Q: What does r2SCAN+rVV10 give for the reaction AlCl3(g) → AlCl2* + Cl* (dissociative adsorption) at the two atoms of one dimer (bare Si and bare Si) on otherwise H-covered Si(001)-2×1 (2.36 nm² cell) (remark: its k-points omit Γ, so the gap may be too wide)?
A: The highest occupied level of the slab (before the step, relative to vacuum) is -5.15 eV and the lowest unoccupied level of the slab (before the step, relative to vacuum) is -3.99 eV.

Task: estimate the r2SCAN+rVV10 result for the reaction O-H* + SiHCl3 → O-SiCl3* + H2 (first ligand exchange) on (101) surface of α-cristobalite SiO2 with 4.9 Q³ silanols per nm² (1.63 nm² cell).
Answer: highest occupied level of the slab (before the step, relative to vacuum) -8.31 eV, lowest unoccupied level of the slab (before the step, relative to vacuum) -1.60 eV and change in the cell's outward dipole (at the transition state, from the surface before the step) -0.24 e Å

Task: estimate the r2SCAN+rVV10 result for the etch step (*N)2SiF2 + HCl(g) → (*N)SiClF2 + *NH (HCl breaking the Si-N back bond; once the site has reacted with 1 HF) on amorphous Si3N4 with 4.3 NH2 and 4.3 NH per nm² (at the Si that starts bonded to F at 1.59, F at 1.61, N at 1.73 and N at 1.75 Å, whose 1.73 Å bond breaks, 1.16 nm² cell) (remark: one patch of a glass that a learned potential made; one site of one small amorphous model; the surface is metastable, as it has a lower form).
Answer: highest occupied level of the slab (before the step, relative to vacuum) -4.89 eV, lowest unoccupied level of the slab (before the step, relative to vacuum) -0.87 eV, change in the cell's outward dipole (at the transition state, from the surface before the step) -0.33 e Å and Hirshfeld charge of the reacting Si atom (at the transition state) 0.53 e